Calculations on Zr$_{4}$CoPt in P4/mcc, #124 with PET-OMat-S (machine-learned potential) yield a volume per atom of 19.5 Å³ per atom.
With DFT (r2SCAN), we obtain for a (100)-oriented Mg$_{2}$Cd$_{3}$Se$_{2}$Te$_{3}$ surface in I$\bar{4}$m2, #119 (thickness t = 4.5 Å) a VBM depth below vacuum of 5.91 eV.
Calculations on a (010)-oriented Zr$_{6}$N$_{5}$O surface in C2/m, #12 (thickness t = 14.5 Å) with TM yield an E$_{vac}$ − E$_{F}$ of 3.61 eV.
Calculations on TaMoSe$_{4}$ in C2/m, #12 with DFT-LDA (remark: doubtful: it includes the strain energy of another functional's geometry) yield an E$_{f}$ of -0.73 eV atom⁻¹.